crystal	symmetry	case	functional	remark	result
Si2ON2	Cmc21	Be on Si's site	r2SCAN with HSE06 band edges + a polaron self-interaction correction	an unsure finite-size correction; a charge may not be stable	zero phonon line (electron capture at charge -1) 3.97 eV; relaxation energy (electron capture at charge -1) 1.03 eV; mean phonon energy (electron capture at charge -1) 100 meV; lower bound on the Huang Rhys factor (electron capture at charge -1) 10.3; classical barrier to nonradiative capture (electron capture at charge -1) 2.09 eV; emission width at 300 K (electron capture at charge -1) 0.77 eV
h-BN	-	phosphorus on the boron site	HSE06	-	zero phonon line (electron capture at charge +1) 3.92 eV; relaxation energy (electron capture at charge +1) 1.03 eV; mean phonon energy (electron capture at charge +1) 100 meV; lower bound on the Huang Rhys factor (electron capture at charge +1) 10.3; classical barrier to nonradiative capture (electron capture at charge +1) 2.02 eV; emission peak if radiative (electron capture at charge +1) 2.89 eV
wurtzite BeO	P63mc	S on O's site	r2SCAN with HSE06 band edges	-	zero phonon line (electron capture at charge +1) 7.77 eV; relaxation energy (electron capture at charge +1) 1.50 eV; mean phonon energy (electron capture at charge +1) 94 meV; lower bound on the Huang Rhys factor (electron capture at charge +1) 15.9; classical barrier to nonradiative capture (electron capture at charge +1) 6.55 eV; emission width at 300 K (electron capture at charge +1) 0.91 eV
ordered Ga0.125Al0.875N	#8	sodium on the gallium site, chemically ordered alloy	HSE06	-	zero phonon line (electron capture at charge -1) 3.39 eV; relaxation energy (electron capture at charge -1) 0.74 eV; mean phonon energy (electron capture at charge -1) 76 meV; lower bound on the Huang Rhys factor (electron capture at charge -1) 9.7; classical barrier to nonradiative capture (electron capture at charge -1) 2.38 eV; emission peak if radiative (electron capture at charge -1) 2.65 eV